The etch step (*Ge)GeCl3 + Cl(g) → *Ge• + GeCl4(g) (Cl• breaking the last Ge-Ge back bond; once the site has reacted with 2 Cl2) on Si₀.₅Ge₀.₅(100)-(2×1), with one Cl on each dimer atom (initial bond lengths of one Ge at the site: Ge–Cl 2.17, 2.17 and 2.18 Å, Ge–Ge 2.57 Å, 1.22 nm² surface cell) was studied in transition-state theory on r²SCAN+rVV10 (remark: this method missed its lab check on barriers; a lower path may exist; includes the strain of a crowded layer; one random arrangement of the alloy; semilocal DFT tends to lower or remove radicals' barriers; without the halogen atom's spin-orbit coupling), where its lg(r/s⁻¹) per free surface site at 25 °C, starting from the gas at a pressure of 1 Torr equals 3.4, its lg(r/s⁻¹) per free surface site at 250 °C, starting from the gas at a pressure of 1 Torr equals 3.7 and its lg(r/s⁻¹) per free surface site at 600 °C, starting from the gas at a pressure of 1 Torr equals 4.0.

The reaction AsH3(g) → AsH2* + H* (dissociative adsorption) at the two atoms of one dimer (bare Ge and bare Ge) on clean Ge(001)-2×1, strained by +1.5% in its plane (2.64 nm² cell) was studied in transition-state theory on r²SCAN+rVV10 (remark: this method missed its lab check on barriers), where its log rate (base 10, s⁻¹ per free site) with the gas at 1 Torr as the initial state, at 300 °C equals 3.3, its log rate (base 10, s⁻¹ per free site) with the gas at 1 Torr as the initial state, at 400 °C equals 3.2, its log rate (base 10, s⁻¹ per free site) with the gas at 1 Torr as the initial state, at 500 °C equals 3.1, its log10 of the surface reaction rate constant in s⁻¹, starting from the adsorbed state, at 300 °C equals 7.2, its log10 of the surface reaction rate constant in s⁻¹, starting from the adsorbed state, at 400 °C equals 8.0 and its log10 of the surface reaction rate constant in s⁻¹, starting from the adsorbed state, at 500 °C equals 8.6.

Within transition-state theory on RPBE//r²SCAN+rVV10, the etch step (*Si)Si(OH)3 + H2O(g) → *SiH + Si(OH)4(g) (H2O breaking the last Si-Si back bond; once the site has reacted with 2 H2O) on Si(111) surface with each topmost Si atom bonded to one H atom (periodic slab with a lateral area of 1.15 nm²) (remark: r2SCAN+rVV10 missed its lab check on barriers) is found to have a log10 of the rate of passage through the TS in s⁻¹ per free site from the gas-phase reactant at 1 Torr and 25 °C of -20.6, a log10 of the rate of passage through the TS in s⁻¹ per free site from the gas-phase reactant at 1 Torr and 250 °C of -11.2, a log10 of the rate of passage through the TS in s⁻¹ per free site from the gas-phase reactant at 1 Torr and 600 °C of -6.2 and a log10 k (k in s⁻¹, reaction from the adsorbed state, 25 °C) of -12.6.

The etch step (*O)2SiF(OH) + HF(g) → (*O)2SiF2 + H2O(g) (HF replacing OH) on hydroxylated α-quartz SiO₂(0001) (9.7 geminal silanols/nm²) (periodic slab with a lateral area of 1.44 nm²) was studied in transition-state theory on HSE06-D3(BJ)//r²SCAN+rVV10 (remark: r2SCAN+rVV10 missed its lab check on barriers), where its log10 of the rate of passage through the TS in s⁻¹ per free site from the gas-phase reactant at 1 Torr and 25 °C equals -7.8, its log10 of the rate of passage through the TS in s⁻¹ per free site from the gas-phase reactant at 1 Torr and 250 °C equals -3.6, its log10 of the rate of passage through the TS in s⁻¹ per free site from the gas-phase reactant at 1 Torr and 600 °C equals -1.3, its log10 k (k in s⁻¹, reaction from the adsorbed state, 25 °C) equals -5.9, its log10 k (k in s⁻¹, reaction from the adsorbed state, 250 °C) equals 1.8 and its log10 k (k in s⁻¹, reaction from the adsorbed state, 600 °C) equals 5.9.

The reaction SiCl3CH3(g) → SiCl2CH3* + Cl* (dissociative adsorption; SiCl2CH3 goes to the C atom and Cl to the Si atom) at an atom of a step's edge and the lower terrace's nearest (bare Si and bare C) on 4H-SiC(0001̄) with single-bilayer steps and hydrogen passivation everywhere but the reaction site (2.62 nm² slab cell) was studied in transition-state theory on RPBE//r²SCAN+rVV10 (remark: r2SCAN+rVV10 missed its lab check on barriers), where its log rate (base 10, s⁻¹ per free site) with the gas at 1 Torr as the initial state, at 1100 °C equals -4.0, its log rate (base 10, s⁻¹ per free site) with the gas at 1 Torr as the initial state, at 1350 °C equals -3.2 and its log rate (base 10, s⁻¹ per free site) with the gas at 1 Torr as the initial state, at 1600 °C equals -2.7.

Within transition-state theory on rev-vdW-DF2//r²SCAN+rVV10, the reaction O-AlMe2* + H2O2 → O-AlMe(OMe)* + H2O (oxidant's insertion; following O-H* + AlMe3 → O-AlMe2* + CH4; the grafted Al is bonded to one O and one OH of the surface) on hydroxylated (0001) surface of α-Al₂O₃ with a bridging OH density of 15.3 nm⁻² (1.37 nm² slab cell) (remark: not checked against measurements) is found to have a log rate (base 10, s⁻¹ per free site) with the gas at 1 Torr as the initial state, at 400 °C of 4.8, a log10 of the surface reaction rate constant in s⁻¹, starting from the adsorbed state, at 100 °C of 11.4 and a log10 of the surface reaction rate constant in s⁻¹, starting from the adsorbed state, at 200 °C of 11.9.

Within transition-state theory on RPBE//r²SCAN+rVV10, the reaction N-H* + Si2Cl6 → N-SiCl3* + SiHCl3 (first ligand exchange; SiCl3 = trichlorosilyl) on β-Si₃N₄(0001) substrate with reactive-site densities of 6.0 NH₂/nm² and 6.0 NH/nm² (1.50 nm² slab cell) (remark: r2SCAN+rVV10 missed its lab check on barriers; a higher saddle may lie on the way) is found to have a log rate (base 10, s⁻¹ per free site) with the gas at 1 Torr as the initial state, at 100 °C of -28.9, a log rate (base 10, s⁻¹ per free site) with the gas at 1 Torr as the initial state, at 200 °C of -22.8, a log rate (base 10, s⁻¹ per free site) with the gas at 1 Torr as the initial state, at 300 °C of -18.9 and a log rate (base 10, s⁻¹ per free site) with the gas at 1 Torr as the initial state, at 400 °C of -16.0.

The reaction GeH4(g) → GeH3* + H* (dissociative adsorption) at the two atoms of one dimer (bare Si and bare Si) on clean Si(001)-(2×1) with one As substituted at the closest like top-layer site that is not bonded to the reaction site (2.36 nm² slab cell) was studied in transition-state theory on RPBE//r²SCAN+rVV10 (remark: r2SCAN+rVV10 missed its lab check on barriers), where its log rate (base 10, s⁻¹ per free site) with the gas at 1 Torr as the initial state, at 400 °C equals -0.2, its log rate (base 10, s⁻¹ per free site) with the gas at 1 Torr as the initial state, at 600 °C equals 0.6, its log rate (base 10, s⁻¹ per free site) with the gas at 1 Torr as the initial state, at 800 °C equals 1.1 and its log rate (base 10, s⁻¹ per free site) with the gas at 1 Torr as the initial state, at 1000 °C equals 1.5.

The reaction Si2H6(g) → Si2H5* + H* (dissociative adsorption; Si2H5 goes to the Ge atom and H to the Si atom) at the two atoms of one dimer (bare Si and bare Ge) on clean Si₀.₇₅Ge₀.₂₅(001)-(2×1) surface of a layer commensurate with the silicon lattice (−1.0% in-plane strain) (2.36 nm² slab cell) was studied in transition-state theory on r²SCAN+rVV10 (remark: this method missed its lab check on barriers; one random arrangement of the alloy), where its log rate (base 10, s⁻¹ per free site) with the gas at 1 Torr as the initial state, at 400 °C equals 3.4, its log rate (base 10, s⁻¹ per free site) with the gas at 1 Torr as the initial state, at 600 °C equals 2.9, its log rate (base 10, s⁻¹ per free site) with the gas at 1 Torr as the initial state, at 800 °C equals 2.6, its log rate (base 10, s⁻¹ per free site) with the gas at 1 Torr as the initial state, at 1000 °C equals 2.5, its log10 of the surface reaction rate constant in s⁻¹, starting from the adsorbed state, at 400 °C equals 9.7 and its log10 of the surface reaction rate constant in s⁻¹, starting from the adsorbed state, at 600 °C equals 10.1.

Within transition-state theory on r²SCAN+rVV10, the reaction GaCl3(g) → GaCl2* + Cl* (dissociative adsorption; GaCl2 goes to the Ga atom and Cl to the N atom) at two bonded surface atoms (bare Ga and bare N) on bare GaN(112̄0) (1.14 nm² slab cell) (remark: this method missed its lab check on barriers; a lower path may exist; its electronic state is in doubt) is found to have a log rate (base 10, s⁻¹ per free site) with the gas at 1 Torr as the initial state, at 1100 °C of 0.5, a log10 of the surface reaction rate constant in s⁻¹, starting from the adsorbed state, at 700 °C of -4.0, a log10 of the surface reaction rate constant in s⁻¹, starting from the adsorbed state, at 900 °C of -1.0 and a log10 of the surface reaction rate constant in s⁻¹, starting from the adsorbed state, at 1100 °C of 1.1.

The reaction S-H* + MoO2Cl2 → S-MoO2Cl* + HCl (first ligand exchange) on zinc-blende ZnS(110), with one H2S for each top Zn, a third of them split into SH and H (1.22 nm² slab cell) was studied in transition-state theory on ωB97M-V//r²SCAN+rVV10 (remark: r2SCAN+rVV10 missed its lab check on barriers; the reference surface relaxed to a lower form), where its log rate (base 10, s⁻¹ per free site) with the gas at 1 Torr as the initial state, at 100 °C equals -0.1, its log rate (base 10, s⁻¹ per free site) with the gas at 1 Torr as the initial state, at 200 °C equals 0.0, its log rate (base 10, s⁻¹ per free site) with the gas at 1 Torr as the initial state, at 300 °C equals 0.1, its log rate (base 10, s⁻¹ per free site) with the gas at 1 Torr as the initial state, at 400 °C equals 0.2, its log10 of the surface reaction rate constant in s⁻¹, starting from the adsorbed state, at 100 °C equals 1.4 and its log10 of the surface reaction rate constant in s⁻¹, starting from the adsorbed state, at 200 °C equals 3.8.